| crystal | symmetry | system | functional | remark | result |
|---|---|---|---|---|---|
| a-In–Ga–Zn–O with cation ratio In:Ga:Zn = 2:1:3 | - | O atom (bonded to 1 In, 1 Ga and 2 Zn; 2.81 Å from the defect) at an O vacancy with one H 3.7 Å away (charge +1; as H on metal; the missing O was bonded to 3 In and 2 Zn; the metals nearest to the vacant site are Zn at 2.2 Å, In at 2.2 Å, In at 2.3 Å, In at 2.5 Å and Zn at 2.5 Å) | LAK on r2SCAN geometries | such values missed their lab check; a learned potential made the glass | quadrupole coupling C_Q of ¹⁷O -2.17 MHz |
| (100) surface of polar orthorhombic (Pmn21) HfO2 | - | water chemical potential of -1.5 eV referenced to the isolated H2O molecule at 0 K, most stable termination found | r2SCAN+rVV10 | not checked against measurements | water coverage 5.1 H2O per nm² |
| MoF6 adsorbed at 3.2 N(CH3)2 nm⁻² precoverage on the Si-terminated tetragonal MoSi2(112) surface | - | 1.24 nm² surface supercell | r2SCAN+rVV10//rev-vdW-DF2 | the same calculation in rev-vdW-DF2 missed its lab check on clean surfaces | adsorption energy (negative if bound) -3.21 eV |
| elementary step N2H4* → NH2NH* + H* on CH2CHCH2-covered Rh(211) with 2.8 preadsorbed CH2CHCH2 per nm² | - | 1.07 nm² surface supercell | RPBE//rev-vdW-DF2 | the layer rearranges into a higher form than its reference, and a lower one may exist | reverse activation barrier from the separately adsorbed products 0.79 eV |
| α-cristobalite SiO2(101) with 4.9 single silanols per nm² | - | reaction O-Zr(NEtMe)3* + H → O-Zr(NEtMe)2(NMeCHMe)* + H2 (hydrogen abstraction by a radical; following O-H* + Zr(NEtMe)4 → O-Zr(NEtMe)3* + HNEtMe; the grafted Zr is bonded to one O and one OH of the surface), 1.63 nm² cell | HSE06-D3(BJ)//r2SCAN+rVV10 | the saddle may be that of another motion | theoretical gap of the thin slab with its surface states (at the transition state) 3.19 eV |
| gas-phase reaction Si(NH2)(OCH3)3 + NH3 → Si(NH2)2(OCH3)2 + CH3OH | - | - | transition-state theory with Eckart tunneling on PBE0-D3(BJ)//ωB97X-D3(BJ) | the same calculation in ωB97M-V missed its lab check on rates | log10 of the rate constant in cm³ molecule⁻¹ s⁻¹ (100 °C, high-pressure limit) -28.5; log10 of the rate constant in cm³ molecule⁻¹ s⁻¹ (200 °C, high-pressure limit) -25.6; log10 of the rate constant in cm³ molecule⁻¹ s⁻¹ (300 °C, high-pressure limit) -23.7; log10 of the rate constant in cm³ molecule⁻¹ s⁻¹ (400 °C, high-pressure limit) -22.3 |
| nitrided SiO2 on the polar faces of 4H-SiC | - | Si atom (bonded to 1 H at 1.46 Å, 2 O at 1.62 to 1.65 Å and 1 N at 1.72 Å; bonded to the added H; 1.8 Å into the amorphous SiO2 from the interface at the Si face (0001) of 4H-SiC) at an O vacancy with added 2 H (charge 0; 1.3 Å into the amorphous SiO2 from the interface at the Si face (0001) of 4H-SiC) in a stack | PBEsol ΔSCF on HSE06 geometries | atoms' shifts narrowly missed their lab check; one small model of the interface; the frozen core made Si's shifts 12% too large in test molecules | core-level Si 2p binding-energy shift (relative to the same atom without the defect) -0.55 eV; initial-state part of the Si 2p shift (relative to the same atom without the defect) -0.49 eV; final-state (screening) part of the Si 2p shift (relative to the same atom without the defect) -0.06 eV |
| a-In–Ga–Zn–O with cation ratio In:Ga:Zn = 10:1:1 | - | In atom (bonded to 5 O; 3.65 Å from the defect) at interstitial H (charge -1; as H on metal; nearest metals In at 1.8 Å, Zn at 2.2 Å, In at 2.8 Å, In at 3.2 Å and In at 3.2 Å) | HSE06 on r2SCAN geometries | such values missed their lab check, which had only other elements; a learned potential made the glass; usually not the lowest form at this charge; includes a lasting rearrangement of the glass | quadrupole coupling C_Q of ¹¹⁵In 340 MHz |
| ZrB2 | P6/mmm | Au migration by the interstitial mechanism | optB86b-vdW on r2SCAN geometries | not checked against measurements | energy of the true interstitial above the lowest form, where it takes a host atom's site 4.48 eV |
| GaN(0001) at θ(F) = 0.75 ML with respect to top-layer Ga | - | ligand transfer F* + Si(CH3)4 → CH3* + SiF(CH3)3, which hands CH3 to a top Ga atom (originally bonded to 3 N and 3 F), surface unit cell of 1.40 nm² | RPBE//r2SCAN+rVV10 | r2SCAN+rVV10 missed its lab check on barriers; a higher saddle may lie on the way; the polar slab has an unscreened field | activation barrier (from the adsorbed state) 0.47 eV; transition-state energy (relative to the separated reactants) 0.85 eV; reverse barrier (from the adsorbed products) 1.07 eV |
| N dangling bond (backed by two Si) near the interface of Si3N4 on GaN(1-100) | - | 3.4 Å into the a-Si3N4 from interface 2 | HSE06 hybrid DFT | one site in one model; this method missed its lab check | isotropic N-14 hyperfine coupling of the atom with the most spin (charge state 0) 28.3 MHz |
| layered hexagonal (held flat) GaN with Lu on 33.3% of the cation sites | - | clamped to the wurtzite phase's (0001) plane at -1% biaxial strain, one quasi-random Ga32Lu16N48 cell | r2SCAN+rVV10 | - | mean Bader charge of Ga 1.64 e; mean Bader charge of Lu 1.94 e; mean Bader charge of N -1.74 e |
| a-In–Ga–Zn–O with cation ratio In:Ga:Zn = 2:1:1 | - | O atom (bonded to 3 In; 3.94 Å from the defect) at an O vacancy with one H 3.7 Å away (charge -1; as H on metal; the missing O was bonded to 1 In, 1 Ga and 1 Zn; the metals nearest to the vacant site are In at 2.2 Å, In at 2.6 Å, Ga at 3.3 Å, Zn at 3.6 Å and Ga at 3.8 Å) | r2SCAN meta-GGA | such values missed their lab check; a learned potential made the glass; it may ionize in a larger cell; metals trap two of the electrons, and in HSE06 such forms are almost never as stable as charge +1; includes a lasting rearrangement of the glass | quadrupole coupling C_Q of ¹⁷O 2.77 MHz; field-gradient asymmetry η 0.81 |
| elementary step Si3H8* → SiH3SiHSiH3* + H* on the Si-precovered (15.8 per nm²) Si-terminated PtSi(011) surface, axes b < a < c | - | 1.58 nm² surface supercell | rev-vdW-DF2 | this method missed its lab check on clean surfaces' barriers; the surface itself rearranges; the layer rearranges into a lower form than its reference; an adsorbed state may be short-lived; the search may have missed a lower arrangement of the layer | reverse activation barrier from the separately adsorbed products 1.94 eV |
| 4H-SiC | - | Ga on the Si site (Ga_Si), polytype 4H, h site of the Si sublattice, defect charge -1 | HSE06 (partly with r2SCAN force constants) + T-matrix | not checked against measurements; the defect's scattering is probably a little low; a charged defect's resonance can depend on the cell's size; from a small supercell, whose images affect the defect strongly | lowest resonant phonon-scattering frequency (sharp or broad, from the scattering phase shifts) 6.1 THz |
| the reaction CH3I* → CH3* + I* on Co/Si-terminated CoSi2(110) | - | - | rev-vdW-DF2 | - | C-I distance in the transition state (breaking bond) 2.67 Å; magnitude of the transition state's imaginary frequency (rigid slab) 386 cm-1; net Bader charge on the adsorbate in the transition state -0.13 e; zero-point correction to the forward barrier -0.05 eV |
| tetragonal (P42/nmc) Hf0.5Zr0.5O2 co-doped with 6.25 at.% Sc and 3.12 at.% W (cation basis) | - | unstressed, disorder represented by a single Zr15Hf14Sc2WO64 quasirandom cell | r2SCAN+rVV10 | this method missed its lab check | energy relative to the polar Pca21 phase 44.7 meV per formula unit |
| β-Si3N4(10-10) terminated with 4.5 NH2 and 4.5 NH per nm², at an adsorbed HCl coverage of 4.5 per nm² | - | reaction HCl(g) → HCl(surface, split or whole), surface unit cell of 1.32 nm² | RPBE//r2SCAN+rVV10 | not checked against measurements | mean reaction energy (from zero up to this coverage) -0.82 eV; mean reaction energy (from 3.0 per nm² up to this coverage) -0.82 eV |
| zircon-type ZrSiO4 | - | vacancy–N defect pair (V_O–N_O), charge 0, spin 1/2, about Cs symmetry, nucleus: Zr with 1 N at 2.11 Å and 7 O at 2.14 to 2.34 Å, 3.55 Å from the atom with the most spin | HSE06 hybrid DFT | this charge is never the stable one; the isotropic part lacks core polarization | axial ⁹¹Zr hyperfine coupling b (A∥ = a + 2b) -4.17 MHz |
| transition state in the aqueous oxidation of the Ge-H bond of GeH2(GeH3)-H (a cluster model of germanium) by H2SO5 | - | 3 further explicit waters, etchant at 1 mol/L, its parts already together, one-step oxidation; at this point: Ge-O forms, H-O forms, Ge-H breaks, O-O breaks and H transfer | ωB97M-V/SMD//B3LYP-D4 | probably too high, as this functional overestimates saddles with a long O-O bond | Ge-H Wiberg bond order (bond to the leaving group) 0.69; intrinsic atomic orbital charge on the central Ge 0.32 e; intrinsic atomic orbital charge on the leaving H 0.00 e; Ge-O Wiberg bond order (forming bond) 0.10 |
| decomposition of chemisorbed or physisorbed SiClI to surface-bound SiCl and I on Si/Ti-terminated Ti5Si3(0001) | - | - | rev-vdW-DF2 | this method missed its lab check; the program warned about an electronic state; further bonds break past the saddle | activation barrier from the adsorbed reactant 0.99 eV |
| ZB GaAs | - | vacancy–Si defect pair (V_Ga–Si_As), spin-1/2 center with charge -1, near-Cs symmetry | DD-PBE0 on HSE06 geometries | this charge is never the stable one | net spin on all the As atoms 0.83 electrons; net spin on all the Ga atoms 0.17 electrons; net spin on all the Si atoms 0.00 electrons |
| GeO2-on-germanium system with (001) substrate orientation | - | O vacancy (charge 0; 4.9 Å into the amorphous GeO2 from the interface; nearest its centre are Ge at 1.6 Å, O at 2.6 Å and O at 2.9 Å) in a stack | PBEsol on HSE06 geometries | atoms' shifts narrowly missed their lab check; one small model of the interface; atoms move off their sites | initial-state O 1s binding-energy shift caused by the defect (one atom 3.7 Å from the defect's centre, the 2nd highest in value of 3 sorts there) -0.24 eV; initial-state O 1s binding-energy shift caused by the defect (one atom 3.7 Å from the defect's centre, the highest in value of 3 sorts there) -0.01 eV; initial-state O 1s binding-energy shift caused by the defect (one atom 4.1 Å from the defect's centre) -0.15 eV; initial-state Ge 2p binding-energy shift caused by the defect (mean over 2 atoms 4.3 Å from the defect's centre) -0.21 eV |
| gas-phase abstraction by CH3 from the copper aminoalkoxide Cu(dmap)2, yielding Cu(CH3N(CH3)CHCH(CH3)O)(dmap) and CH4 | - | dmap: 1-dimethylamino-2-propoxide | transition-state theory with Eckart tunneling on PBE0-D3(BJ)//ωB97X-D3(BJ) | not checked against measurements | log10 of the rate constant in cm³ molecule⁻¹ s⁻¹ (100 °C, high-pressure limit) -33.5; log10 of the rate constant in cm³ molecule⁻¹ s⁻¹ (200 °C, high-pressure limit) -29.3; log10 of the rate constant in cm³ molecule⁻¹ s⁻¹ (300 °C, high-pressure limit) -26.5; log10 of the rate constant in cm³ molecule⁻¹ s⁻¹ (400 °C, high-pressure limit) -24.6 |
| Al7BN8 | Cm | Pt on B's site, an ordered alloy | G0W0 from r2SCAN + r2SCAN relaxation energies | spin-orbit coupling matters here, and is left out; less sure for a partly filled d or f shell; a charge may not be stable; an unsure finite-size correction; the host's gap may be too narrow; not converged with the cell's size; not checked against measurements | transition level above valence band (+3/+2) 0.00 eV |
| zinc-blende ZnS | - | diffusion of interstitial Au, path: the lowest for long-range travel, charge +1 | r2SCAN meta-GGA | not checked against measurements | migration barrier at a hydrostatic volume change of -1.5% 0.707 eV; migration barrier at a hydrostatic volume change of +1.5% 0.778 eV; migration barrier at -2% biaxial strain in the (001) plane in the most favourable orientation 0.795 eV; migration barrier at +2% biaxial strain in the (001) plane in the most favourable orientation 0.813 eV; migration barrier at -1% strain under uniaxial stress along [110] in the most favourable orientation 0.733 eV; migration barrier at +1% strain under uniaxial stress along [110] in the most favourable orientation 0.720 eV |
| interstitial C at the coincidence interface of Al-terminated θ-CuAl2(001) with TiN(001) | - | one solute atom per 0.72 nm², with TiN strained 0.3% and 0.3% to fit a 1:4 surface-cell match at 0° rotation | DFT (PBEsol) | not checked against measurements; an idealized interface, with no sites tried inside the TiN | segregation energy from an interstitial site in bulk CuAl2 (negative if bound) (most stable site) -0.09 eV |
| a-In–Ga–Zn–O with cation ratio In:Ga:Zn = 1:4:1 | - | Ga atom (bonded to 5 O; 3.50 Å from the defect) at an O vacancy holding one H (charge +1; as H on metal; the missing O was bonded to 1 In, 2 Ga and 1 Zn; nearest metals Ga at 1.8 Å, Zn at 2.1 Å, Ga at 2.3 Å, In at 2.4 Å and Ga at 3.5 Å) | HSE06 on r2SCAN geometries | such values missed their lab check; a learned potential made the glass | quadrupole coupling C_Q of ⁷¹Ga 24.5 MHz |
| cubic Y2O3 | Ia-3 | vanadium (V, which isn't a vacancy) on Y's site, on the Y site with 6 O neighbours at a mean 2.28 Å, net spin 1 μB at charge +3 and 0 μB at charge +2 | DD-r2SCAN | such values missed their lab check | relaxation energy (charge +3, from the geometry of charge +2) 1.35 eV; Huang Rhys factor (charge +3, from the geometry of charge +2) 38; effective phonon energy (charge +3, along the +3/+2 configuration coordinate) 31 meV; relaxation energy (charge +2, from the geometry of charge +3) 1.43 eV; Huang Rhys factor (charge +2, from the geometry of charge +3) 40; effective phonon energy (charge +2, along the +3/+2 configuration coordinate) 31 meV |
| bilayer of GaSe-type In2SSe (Se-In-In-S from the bottom) on GaSe-type In2SSe (S-In-In-Se from the bottom) midway between AbbA BccB and AbbA CaaC stacking | - | stacking notation starts at the bottom, capitals mark anions | optB86b-vdW | not checked against measurements; sensitive to the choice of valence shells | energy relative to AbbA BccB stacking 17.78 meV per unit cell; interlayer spacing between the facing atomic planes 3.170 Å |
| AlRu | Pm-3m, no. 221 | pair of nitrogen and oxygen interstitials, CsCl prototype, 108-site cell, d = 3.02 Å, non-overlapping host neighbour shells, N neighbours: 2 Al + 4 Ru, O neighbours: 2 Al + 2 Ru | RPBE on rescaled r2SCAN geometries | not checked against measurements; the interaction reaches far, so further shells and periodic images may matter | binding energy (positive if they attract) -0.290 eV |
| pristine tantalum (110) substrate | - | C atom (bonded to H, 2 C and Hf, and to 3 Ta of the surface) of intact adsorbed HfCp(NMe2)3, at a coverage of 0.81/nm² | r2SCAN+rVV10 | partly dissociated, with a bond stretched by over 18% | height above the adsorbate-free surface's top heavy atom 2.0 Å |